Computed values

Ge7S3Se4 (space group Cm) was studied in HISS, where its calculated maximum bandgap in the neighbourhood of the Fermi energy equals 0.563 eV and its calculated highest occupied to lowest unoccupied eigenvalue gap equals 0.563 eV.

Cl substituting for B in Mg2Rh5GaB2 (space group P4/mbm) (1 in 8) was studied in PET-MAD-S 1.6 (machine-learned potential), where its substitution energy E_sub equals 3.91 eV.

The (100) surface of Ba2InO3Br (space group P4/nmm) (4.2 Å film) was studied in PBEsol, where its conduction band minimum below the vacuum level equals 2.98 eV.

Ta substituting for Nb in Rb2NbCl6 (space group Fm-3m) (1 in 4) was studied in r2SCAN+D3(BJ), where its density of states within about 0.4 eV of the Fermi energy equals 0.772 states/eV per atom.

The (100) surface plane of Ca2CuO2Cl2 (space group I4/mmm) (7.6 Å film) was studied in PBEsol, where its density of states within about 0.2 eV of the Fermi energy equals 0.369 states/eV per atom.

The (10-10) surface plane of MnAl5 (space group P6_322) (12.4 Å film) was studied in LDA (remark: doubtful), where its density of states within about 0.2 eV of the Fermi energy equals 0.561 states/eV per atom.

cubic ZrC was studied in MGGAC, where its density of states within about 0.4 eV of the Fermi energy equals 0.132 states/eV per atom.

The (100) surface of VBiO3 (space group Pnma) (8.4 Å film) was studied in r2SCAN+rVV10, where its IP equals 4.06 eV.

The (001) surface plane of AgAl (space group Fd-3m) (4.0 Å film) was studied in LDA (remark: doubtful: the k-mesh, or the interpolation on it, may be too coarse), where its electron work function equals 4.46 eV.

Within r2SCAN+rVV10, the point defect Y_Ba in Ba2LaRuO6 (space group P-1) (1 in 6) (remark: not the ground state) is found to have a calculated maximum bandgap in the neighbourhood of the Fermi energy of 1.173 eV and a calculated highest occupied to lowest unoccupied eigenvalue gap of 0.000 eV.

Within PBEsol+SOC, CrRh3 (space group P6_3/mmc) (remark: doubtful) is found to have a magnetic moment of 0.18 Bohr magnetons per atom.

The point defect Co_Rh in a sheet of RhAlCl6 (1 in 4) was studied in r2SCAN, where its conduction band minimum below the vacuum level equals 5.48 eV.

Within r2SCAN, Sb substituting for Te (next to 3 Cd and 1 Mg) in MgCd3S3Te (space group Cm) (1 in 4) is found to have a substitution energy E_sub of 1.77 eV.

Within PET-OMAD-S (machine-learned potential), Sc4AsTe3Se (space group Cm) is found to have a volume per atom of 24.7 Å³/atom.

An ultrathin sheet of ordered W0.6Mo0.4S2 was studied in r2SCAN+rVV10, where its IP equals 6.05 eV.

Bi substituting for Sn (site 1 of 2) in NaLiSn2Br6 (space group R3) (1 in 6) was studied in RS-DDH, where its net magnetic moment of the simulation cell (spin only) equals 1 μ_B and its maximum spin magnetic moment on a single atom equals 0.406 μ_B.

A neutral O vacancy (site 4 of 6) in RbMnO2 (space group P-1) (24-atom cell) was studied in r2SCAN (remark: not the ground state; doubtful: a missing or small moment may come from starting with too little spin, or none), where its net magnetic moment of the simulation cell (spin only) equals 24 μ_B and its maximum spin magnetic moment on a single atom equals 3.509 μ_B.

A neutral O interstitial in NaSrRhF6 (space group P312) (27-atom cell) was studied in OFR2, where its net magnetic moment of the simulation cell (spin only) equals 2 μ_B and its maximum spin magnetic moment on a single atom equals 0.744 μ_B.

The neutral point defect Sn_Zr (site 2 of 2) in Zr2Sn (space group Pnma) (24-atom cell) was studied in HSE06, where its density of states within about 0.4 eV of the Fermi energy equals 0.566 states/eV per atom.

The (110) surface plane of ordered Cd0.5Zn0.5S (space group Pna2_1) (10.3 Å film) was studied in r2SCAN+SOC (remark: doubtful: it includes the strain energy of another functional's geometry), where its surface energy γ equals 0.73 J m-2.

The (100) surface plane of Rb2NaHgF6 (space group I4/m) (9.2 Å film) was studied in PBEsol, where its calculated VBM–CBM gap equals 0.00 eV.

Within HSE06, the (110) surface plane of Co3Pt4Cu (space group P4/mmm) (3.8 Å film) (remark: doubtful: the cells may be in different spin or electronic states, so their differences needn't come from the stated change) is found to have a magnetic moment of 1.09 Bohr magnetons per atom.

Within SevenNet-l3i5+D3(BJ) (machine-learned potential), the point defect Pt_Ag in CsRb2Ag3Bi2 (space group R-3m) (1 in 12) is found to have a substitution energy E_sub of 0.17 eV.

Cd2SeTe (space group P4/nmm) was studied in LDA, where its density of states within about 0.2 eV of the Fermi energy equals 0.395 states/eV per atom.